DFT results

Crystal & Space group & System & Theory & Remark & Electron affinity χ [eV] \\
\hline
GeSi$_3$ & Imm2, #44 & (010) facet, 12.8 Å film, hydrogen-capped & DFT (r2SCAN) & - & 3.78 \\
InBSb$_2$ & P3m1, #156 & (11-20) facet, 4.0 Å film & DFT-LDA & - & 4.30 \\
BiSbSeTe$_2$ & - & two-dimensional structure & DFT-LDA & doubtful & 4.45 \\
GaIn$_2$P$_2$As & Imm2, #44 & (100) facet, 8.2 Å film & DFT (PBEsol) & - & 3.99 \\